Within DFT-r2SCAN, Mg3Ga8 (Immm) is found to have an average atomic basin volume of magnesium from Bader analysis of 8.3 Å^3 and an average atomic basin volume of gallium from Bader analysis of 23.6 Å^3.
CaAgSi (Imm2) was studied in DFT-r2SCAN, where its elastic tensor component C11 equals 153 GPa, its elastic tensor component C12 equals 30.2 GPa, its elastic tensor component C13 equals 43.8 GPa, its elastic tensor component C22 equals 107 GPa, its elastic tensor component C23 equals 41.6 GPa and its elastic tensor component C33 equals 137 GPa.
ScRuSi2 (Pnma) was studied in DFT-r2SCAN, where its R(450 nm) equals 46 %, its R(550 nm) equals 49 %, its R(633 nm) equals 49 % and its R(650 nm) equals 48 %.
Sc4RhZn2Ga (R-3m) was studied in DFT-r2SCAN, where its Ga 4s orbital occupancy per atom equals 1.3, its centre of gravity of the occupied Ga 4s states with respect to the Fermi energy equals -6.60 eV, its Ga 4p orbital occupancy per atom equals 3.0 and its centre of gravity of the occupied Ga 4p states with respect to the Fermi energy equals -2.32 eV.